First-principles data

1. rhombohedral PdPt2CaSr3 (R3m): r²SCAN+SOC formation energy -0.69 eV per atom
2. CN (Pnnm), (010) surface, 7.9 Å film: DFT-PBEsol theoretical band gap 0.00 eV
3. triclinic InZnGe (P-1): DFT-HSE06 theoretical band gap 0.00 eV
4. tetragonal Al2RhTa(110) slab (P4/mmm), 16.5 Å slab: DFT-r2SCAN theoretical band gap 0.00 eV
5. tetragonal SnVNb14 (P4/mmm), neutral vacant niobium site (Va_{Nb}) (site 1 of 5), simulation box of 32 atoms: DFT-PBEsol density of states within about 0.4 eV of the Fermi level 1.148 states/eV per atom
6. rhombohedral Sn2GaCuO6 (R3), indium at the tin position (In_{Sn}) (site 2 of 2), substitution level 1/8: DFT-PBEsol density of states within about 0.4 eV of the Fermi level 0.594 states/eV per atom
7. monoclinic Au3InSbBi (P21/m), neutral vacant bismuth site (Va_{Bi}), simulation box of 24 atoms: DFT-r2SCAN density of states within about 0.4 eV of the Fermi level 0.389 states/eV per atom
8. trigonal Pd7Rh2 (P-31m): PET-MAD-S 1.6 (machine-learned potential) (remark: without LO-TO splitting) highest zone-center phonon 208 cm⁻¹
9. hexagonal AuLiC2 (P-6m2), cadmium at the gold position (Cd_{Au}), substitution level 1/12: r²SCAN-L theoretical widest gap near the Fermi level 1.314 eV, theoretical gap between filled and empty levels 0.000 eV
10. hexagonal CuAgSr2As2 (P-6m2), neutral antisite silver on the copper sublattice (Ag_{Cu}), 24 atoms per supercell, pure elements as reference: r²SCAN+D4 formation energy -0.14 eV
11. Heusler AlNi2Hf: PBEsol+DMFT largest lasting moment of a d shell in the paramagnet 0.089 μB, largest instantaneous moment of a d shell 1.013 μB, mass enhancement of the quasiparticles 1.232
12. trigonal HgCdTe2 (P3m1), neutral antisite cadmium on the tellurium sublattice (Cd_{Te}) (site 6 of 6), 36 atoms per supercell, pure elements as reference: r²SCAN+D4 formation energy 2.17 eV
13. monoclinic Al4CuPt(100) slab (C2/m), 13.4 Å slab: DFT-HSE06 (remark: doubtful: it includes the strain energy of another functional's geometry) surface energy 1.35 J/m²
14. tetragonal ZnCa2N2(100) slab (I4/mmm), 7.1 Å slab: DFT-PBEsol surface energy 1.29 J/m²
15. tetragonal AuPdLaGe2(100) slab (P4/nmm), 8.8 Å slab: HSE12 work function 4.11 eV
16. tetragonal RbHI2 (I4/mcm): r²SCAN-L volume 37.2 Å³ per atom